Computed values

We ran PBEsol on Pb7CdTe8 (Pmmm) (remark: doubtful) and found that its mean electronic relative permittivity is 29.98 and its long-wavelength refractive index (mean over directions) is 5.475.
We ran r2SCAN+D3(BJ)-ATM on Ba₃Lu₄O₉ (R3, rhombohedral) and found that its mean electronic relative permittivity is 4.011, its long-wavelength refractive index (mean over directions) is 2.003 and its birefringence (extraordinary less ordinary index) is 0.035.